Calculated properties

C adatom over second-layer C, dangling bond backed by three Si, near the nitrogen-treated SiO$_2$ interface on polar 4H-SiC, 0.5 Å into the amorphous SiO2 from interface 1, the Si face, (0001), of 4H-SiC against nitrided SiO2, total charge +1, reaction: C-H → bare C + H in a nearby bond; HSE (remark: one path at one site in one model; a route with other bond changes is lower; the bonds that change differ from those named; an end point may not be fully relaxed; more than one step, with one saddle converged; this method missed its lab check); energy of the transition state relative to the neutral passivated site alone and a hole at the valence edge of 4H-SiC 2.78 eV